Computed values

According to HSE06, oxygen interstitial defect in amorphous In-Ga-Zn oxide of metal composition In:Ga:Zn = 1:1:2 (peroxide site, bond lengths at q = 0: O(1)–Ga 1.94 Å, O(1)–Zn 1.98 and 2.24 Å, O(2)–Zn 2.09 and 2.22 Å) (remark: a learned potential made the glass; not checked against measurements, and a related check on crystals missed; the RPA puts such levels lower in energy; one site in one model) has a transition level below conduction band (0/-2) of 1.11 eV. According to PBE0-D3(BJ)//ωB97X-D3(BJ), gaseous WCpH2 (name: (cyclopentadienyl)dihydridotungsten) (remark: a ground state's spin is unsure) has an electronic energy of the doublet relative to the quartet of 0.06 eV. At the rev-vdW-DF2 level, Al/β-Mo₂N(001) (single adatom, clean surface) shows a distance to the nearest Mo atom (at its lowest site) of 2.66 Å, a height above the clean surface's outermost atom (at its lowest site) of 1.34 Å, a Bader charge (at its lowest site) of 0.55 e and a magnitude of its Hirshfeld spin moment (at its lowest site) of 0.00 μB. At the r2SCAN level, an O atom (bonded to 2 Ga and 1 Zn; 2.99 Å from the defect) at an O vacancy holding one H (charge -1; as H on metal; the missing O was bonded to 1 Ga and 3 Zn; nearest metals Ga at 1.5 Å, Zn at 1.7 Å, Zn at 1.8 Å, Zn at 2.0 Å and Ga at 3.3 Å) in a-GaZnO (Ga:Zn = 1:1) (remark: such values missed their lab check; a learned potential made the glass; metals trap two of the electrons, and in HSE06 such forms are almost never as stable as charge +1) shows a quadrupole coupling C_Q of ¹⁷O of 4.22 MHz and a field-gradient asymmetry η of 0.56. According to PBE0-D3(BJ)//ωB97X-D3(BJ), the gas-phase dissociative ionization e⁻ + c-C4H2F4 → C4HF4 (SMILES FC1(F)[C]=CC1(F)F) + H⁺ + 2 e⁻ (parent molecule: 3,3,4,4-tetrafluorocyclobutene) has a thermochemical threshold energy at 0 K of 18.48 eV. At the LC-ωPBE-D3(BJ)/SMD//B3LYP-D4 with no outer waters level, the aqueous conversion of [Ru(HO2)(OH)4(H2O)]⁻ (octahedral, triplet, ligand bound by 1 O, protonated at O) to [Ru(O2)(OH)3(H2O)]⁻ (trigonal bipyramidal, singlet, ligand bound by 1 O) (balanced by liquid water; ligand, in any protonation state: peroxide) (remark: not checked against measurements) shows a standard Gibbs energy change at 25 °C of 26.7 kJ/mol. According to detailed balance with unit sticking on r²SCAN+rVV10//rev-vdW-DF2, Co(iPr-amd)2 adsorbed on Co/Si-terminated CoSi(100) (iPr-amd: N,N'-diisopropylacetamidinate) (remark: the same calculation in rev-vdW-DF2 missed its lab check on binding energies; the energy of spin polarization is rev-vdW-DF2's; close to its periodic image, so may depend on the cell's size; may be bound too weakly, as this method favours another spin; the slab's lower magnetic state isn't used) has a log10 of the desorption rate constant in s⁻¹ (200 °C) of -18.9, a log10 of the desorption rate constant in s⁻¹ (300 °C) of -11.6 and a log10 of the desorption rate constant in s⁻¹ (400 °C) of -6.5. According to rev-vdW-DF2//r²SCAN+rVV10, the reaction BH3(g) → BH2* + H* (dissociative adsorption) at two neighbouring top atoms (bare Si and bare Si) on otherwise H-terminated 4H-SiC(0001) (0.98 nm² surface cell) (remark: not checked against measurements; its electronic state is in doubt) has a reaction energy (from the separated reactants to the product) of -2.88 eV. According to LDA, vacancy-compensated Al-doped Pca2₁ Hf₀.₅Zr₀.₅O₂, Al on 6.25% of cation sites and vacancies on 1.56% of O sites ((001) film with ε_xx = ε_yy = -3% in the film plane, one Hf₁₅Zr₁₅Al₂O₆₃ SQS supercell, all polar units switched together via the tetragonal phase) (remark: not checked against measurements) has a switching barrier of 66.3 meV per formula unit, an energy of the reversed state relative to the start, with the dopants left in place of 43.8 meV per formula unit and a spontaneous polarization (half the charge switched along c) of 55.5 μC/cm². According to HSE06 on r²SCAN+rVV10 geometries, rock salt AlN with Mg on 16.7% of the cation sites and Zr on 16.7% of the cation sites (stress-free, one quasi-random Al32Mg8Zr8N48 cell) (remark: not checked against measurements) has a highest filled level relative to the wurtzite phase's (aligned at the anions) of 0.14 eV and a lowest empty level relative to the wurtzite phase's (aligned at the anions) of -0.37 eV. According to ωB97M-V/C-PCM//B3LYP-D4 with no outer waters and a literature proton hydration energy, the aqueous half-reaction [Co(C2H3N3)(H2O)5]³⁺ + e⁻ ⇌ [Co(C2H3N3)(H2O)5]²⁺ (ligand, in any protonation state: 1,2,4-triazole) (remark: the same calculation in ωB97M-V/SMD missed its lab check) has a standard reduction potential vs SHE of 3.02 V. At the scalar-relativistic r²SCAN level, an isolated pair of neutral Be atoms (lowest electronic state found) shows a highest occupied orbital energy (1.2 Å apart) of -4.99 eV, a highest occupied orbital energy (1.3 Å apart) of -4.54 eV, a highest occupied orbital energy (1.4 Å apart) of -4.27 eV, a highest occupied orbital energy (1.5 Å apart) of -4.61 eV, a highest occupied orbital energy (1.6 Å apart) of -4.39 eV and a highest occupied orbital energy (1.8 Å apart) of -4.07 eV.